DFT results

Task: estimate the r2SCAN result for the point defect Mn_Pt (site 1 of 2) in Ba6Pt2PdAu in R3, rhombohedral (1 of 6 replaced).
Answer: a-axis lattice constant 7.999 Å, c lattice constant 22.15 Å, average distance from the dopant site to its 6 nearest neighbors 3.383 Å and lattice volume change on a per-atom basis 1.053 %

Task: estimate the r2SCAN result for Ti3Cu4In in P4/mmm, tetragonal.
Answer: a-axis lattice constant 4.236 Å and c lattice constant 6.553 Å